{"formula": "tetragonal Ag₃SiTe₄", "sg": "I4̄2m", "xc": "HSE06", "remark": "doubtful: it includes the strain energy of another functional's geometry", "formation enthalpy [eV atom⁻¹]": -0.13}
{"formula": "trigonal C₃N₃Ti₄V₂", "sg": "P3m1", "xc": "HSE06", "formation enthalpy [eV atom⁻¹]": -1.26}
{"formula": "tetragonal ordered Hf₀.₂Zr₀.₈N", "sg": "I4/mmm", "xc": "WC", "formation enthalpy [eV atom⁻¹]": -1.95}
{"formula": "tetragonal HfZn₃Zr₂", "sg": "P4/mmm", "xc": "PET-OMat-S (machine-learned potential)", "formation enthalpy [eV atom⁻¹]": -0.26}
{"formula": "Hg3SSe2", "sg": "Cmc21", "xc": "HSE06", "remark": "doubtful: it includes the strain energy of another functional's geometry", "formation enthalpy [eV atom⁻¹]": -0.28}
{"formula": "tetragonal RuTa₂", "sg": "I4/mmm", "xc": "r²SCAN+SOC", "formation enthalpy [eV atom⁻¹]": -0.34}
{"formula": "hexagonal AlCN₂Ti₄", "sg": "P6₃/mmc", "xc": "PET-MAD-S 1.6 (machine-learned potential)", "formation enthalpy [eV atom⁻¹]": -1.44}
{"formula": "monoclinic BiKO₂", "sg": "C2/c", "xc": "MACE-MPA-0 (machine-learned potential)", "formation enthalpy [eV atom⁻¹]": -1.53}
{"formula": "Ca3SeC3", "sg": "P-6m2", "xc": "PBEsol", "formation enthalpy [eV atom⁻¹]": -0.61}
{"formula": "BaSi4O9", "sg": "P-6c2", "xc": "BLYP", "remark": "doubtful: it includes the strain energy of another functional's geometry", "formation enthalpy [eV atom⁻¹]": -2.87}
{"formula": "monoclinic ordered Cd₀.₂Zn₀.₈S₀.₄Te₀.₆", "sg": "Cm", "xc": "PBEsol", "formation enthalpy [eV atom⁻¹]": -0.52}
{"formula": "B2NP", "sg": "Pmn21", "xc": "MS0", "remark": "doubtful: it includes the strain energy of another functional's geometry", "formation enthalpy [eV atom⁻¹]": -0.41}